Q: What does DFT-r2SCAN give for GdRuO4 (C2/c)?
A: The net magnetization is 0.00 μ_B/atom.

Task: estimate the r2SCAN+rVV10 result for BaYAgSe3 (Cmcm).
Answer: shear modulus 27 GPa and Young's modulus E 69 GPa

Task: estimate the DFT-r2SCAN result for TaNi (Cmcm).
Answer: D_calc 13.94 g cm⁻³, E_compound − E_competing phases 107 meV per atom, cohesive energy 6.49 eV/atom and DOS(EF) 0.77 per eV per atom

Q: What does DFT-r2SCAN give for KNaCl2 (R-3m)?
A: The ΔHf is -2.15 eV/atom.

Q: What does DFT-r2SCAN give for the (211) facet of CuAu3 (Pm-3m)?
A: The work function is 4.99 eV.

Q: What does the study of a defect in HSE06 (with r2SCAN's lattice and size correction) give for the Zr_i defect in Tm2TiO5 (Pnma) (remark: 4f levels left out)?
A: The HSE06 donor charge transition level below the conduction band minimum is 0.77 eV and the distance of the deepest charge transition level from the closer band edge, calculated with HSE06 is 1.96 eV.

Task: estimate the DFT-r2SCAN result for the (10-12) surface of HfZrAg2Ga2 (P-6m2) (remark: on the Ag side of (10−12), N next to Hf, H to Ag and Hf).
Answer: dissociation barrier of adsorbed NH3 (r2SCAN) 0.85 eV, r2SCAN TS energy for NH3 dissociation relative to the gas-phase molecule and clean surface -0.538 eV and r2SCAN dissociative adsorption energy of NH3 (adjacent fragments) -1.77 eV

Task: estimate the DFT-r2SCAN result for HgSb2 (I4122).
Answer: cell volume per atom 32.6 Å^3/atom

Task: estimate the r2SCAN+D4 result for HfSiTe (P4/nmm).
Answer: shear modulus 39 GPa and Young's modulus E 93 GPa

Task: estimate the DFT-r2SCAN result for Mg2GaAsN4 (Pmn21).
Answer: net magnetization 0.00 μ_B/atom

Q: What does DFT-r2SCAN give for the (310) facet of Fe4CoSiB2 (I4/mcm)?
A: The surface energy per unit area is 2.42 J m-2.

Task: estimate the DFT-r2SCAN result for the (30-31) facet of BaMg6Ag4 (P-6m2).
Answer: surface energy per unit area 0.75 J m-2

Task: estimate the DFT-r2SCAN result for Ta2N (P-3m1).
Answer: cell volume per atom 13.3 Å^3/atom

Q: What does r2SCAN+rVV10 give for Y4GeS3 (R-3m)?
A: The D_calc is 4.92 g cm⁻³, the E_compound − E_competing phases is 62 meV per atom, the cohesive energy is 5.84 eV/atom and the DOS(EF) is 0.26 per eV per atom.

Q: What does HSEsol give for Cs12PbHg11Sb12Se36 (Cm)?
A: The computed band gap with SOC is 1.55 eV, the D_calc is 5.91 g cm⁻³ and the E_compound − E_competing phases is 44 meV per atom.

Q: What does derived from HSE06, and from the study of self-trapping (r2SCAN+rVV10, with the carrier's self-interaction removed), with any spin-orbit correction give for Bi2MgTiO6 (R3)?
A: The computed bandgap with any SOC correction, minus the depth of the hole polaron level is 2.30 eV.